Simulation summary

- tetragonal Ga5Al2Sb7 (I-4m2, No. 119), uniaxial strain ∥ [001]: -2.4%: DFT-PBEsol (remark: doubtful: the gap is so narrow that the bands may be inverted) effective mass of electrons 0.03 m₀
- triclinic N (P-1, No. 2), uniaxial strain ∥ [010]: +0.75%: r2SCAN+D3(BJ) effective mass of electrons 1.31 m₀
- rhombohedral Li2CaPbCl6 (R3, No. 146), uniaxial strain ∥ [0001]: -1.5%: hybrid DFT (HSE06) effective mass of electrons 1.05 m₀
- tetragonal TaO2 (I41/a, No. 88), +3% shear, axes [110] and [001]: HSEsol effective mass of electrons 1.10 m₀